Simulation summary

Compound  Case  Functional  Remark  Result
CHCHCHCC(ads) → CCHCHCC(ads) + H(ads) on the Mo(111) surface  -  harmonic transition-state theory on r2SCAN+rVV10//rev-vdW-DF2  the same calculation in rev-vdW-DF2 missed its lab check on barriers  log10 of the forward rate constant in s⁻¹ at 200 °C 7.2; log10 of the forward rate constant in s⁻¹ at 300 °C 8.3; log10 of the forward rate constant in s⁻¹ at 400 °C 9.1; common logarithm of the rate constant of the back reaction in s⁻¹ per site, at 300 °C and unit coverages 6.9
the reaction Si(CH3)3(OC(CF3)(CHC(CF3)(O)))* → hfac* + Si(CH3)3* on Cu(111)  hfac: hexafluoroacetylacetonate  harmonic transition-state theory on r2SCAN+rVV10//rev-vdW-DF2  the same calculation in rev-vdW-DF2 missed its lab check on barriers  log10 of the forward rate constant in s⁻¹ at 200 °C -3.1; log10 of the forward rate constant in s⁻¹ at 300 °C -0.3; log10 of the forward rate constant in s⁻¹ at 400 °C 1.7; common logarithm of the rate constant of the back reaction in s⁻¹ per site, at 300 °C and unit coverages 3.1; reactive sticking coefficient at 300 °C (log10) -6.4
CH₂CHCHCHO(ads) → CH₂CHCHCO(ads) + H(ads) on the Ru(0001) surface  -  harmonic transition-state theory on optB88-vdW//rev-vdW-DF2  the same calculation in rev-vdW-DF2 missed its lab check on barriers  log10 of the forward rate constant in s⁻¹ at 200 °C 10.8; log10 of the forward rate constant in s⁻¹ at 300 °C 11.1; log10 of the forward rate constant in s⁻¹ at 400 °C 11.4; common logarithm of the rate constant of the back reaction in s⁻¹ per site, at 300 °C and unit coverages 8.0
MoNBr₃* → MoBr₃* + N* on the Mo/N-terminated β-Mo₂N(001) surface  -  harmonic transition-state theory on optB88-vdW//rev-vdW-DF2  the same calculation in rev-vdW-DF2 missed its lab check on barriers; the barrier may be far too high, as the path may not begin at the reactant's lowest pose; a reactant or product has no intact minimum  log10 of the forward rate constant in s⁻¹ at 200 °C -2.7; log10 of the forward rate constant in s⁻¹ at 300 °C 0.1; log10 of the forward rate constant in s⁻¹ at 400 °C 2.0